HfSiC2 [P63mc]
functional: r²SCAN
harmonic average of the effective mass of holes over crystal directions: 0.469 m_e
isotropic shear modulus μ (Hill approximation): 64.65 GPa
Young's modulus (Voigt–Reuss–Hill average): 172.4 GPa
second-order elastic constant C11: 295.8 GPa
second-order elastic constant C12: 95.82 GPa

Ti5SiN8 [F-43m, no. 216], biaxially strained by +1% in the (001) plane
functional: r²SCAN
harmonic average of the effective mass of holes over crystal directions: 0.683 m_e
strain energy per atom: 2.482 meV atom⁻¹
average in-plane normal stress (+ tensile, − compressive): 4.051 GPa

GeCP2H5I3 [Amm2], on the lattice of SnCP2H5I3
functional: LAK
harmonic average of the effective mass of holes over crystal directions: 0.843 m_e

LaScSi2O7 [C2, no. 5]
functional: GGA-PBEsol
remark: doubtful
harmonic average of the effective mass of holes over crystal directions: 1.957 m_e

W2Se3S, 2D sheet, in-plane strain: +4.8%, biaxial
functional: r²SCAN
harmonic average of the effective mass of holes over crystal directions: 1.244 m_e
strain energy per atom: 66.35 meV atom⁻¹
average in-plane stress σ2D (+ tensile, − compressive): 6.574 N/m

Ba3HfZr2O9 [P4/mmm, no. 123], pressurized to 3 GPa
functional: GGA-PBEsol
remark: doubtful
harmonic average of the effective mass of holes over crystal directions: 1.138 m_e

KLaTi2O6 [Amm2, no. 38]
functional: WC
harmonic average of the effective mass of holes over crystal directions: 1.357 m_e

InGaSSe [P-6m2]
functional: rSCAN
harmonic average of the effective mass of holes over crystal directions: 0.340 m_e

Bi3SbSeTe5 [Pm, no. 6], uniaxially strained by -0.8% along [100]
functional: PBE+D3(BJ)
remark: doubtful: the gap is so narrow that the bands may be inverted
harmonic average of the effective mass of holes over crystal directions: 0.091 m_e

Sr2ZrTiO6 [P4/mbm, no. 127]
functional: GGA-PBE
remark: doubtful
harmonic average of the effective mass of holes over crystal directions: 1.799 m_e

AuCuBr2 [P-4m2]
functional: PBE+D3(BJ)
remark: doubtful: the gap is so narrow that the bands may be inverted
harmonic average of the effective mass of holes over crystal directions: 0.311 m_e

Zn5S3Se2 [I-4m2, no. 119]
functional: r²SCAN
harmonic average of the effective mass of holes over crystal directions: 0.389 m_e

ZrO2 [Pca21], +1% biaxial strain in the (001) plane
functional: r²SCAN
harmonic average of the effective mass of holes over crystal directions: 1.925 m_e
strain energy per atom: 2.674 meV atom⁻¹
average in-plane normal stress (+ tensile, − compressive): 4.075 GPa

Ga4AlP5 [R3m, no. 160], under +4.5% shear between [11-20] and [1-100]
functional: r²SCAN
harmonic average of the effective mass of holes over crystal directions: 0.261 m_e
strain energy per atom: 7.898 meV atom⁻¹
shear stress τ: 2.774 GPa

InFe3O6 [R3, no. 146]
functional: GGA-PBEsol
harmonic average of the effective mass of holes over crystal directions: 1.638 m_e
largest local magnetic moment (spin contribution): 3.750 μB

SbI3 [R-3, no. 148], constrained to the AsI3 lattice
functional: GLLB-SC
harmonic average of the effective mass of holes over crystal directions: 1.177 m_e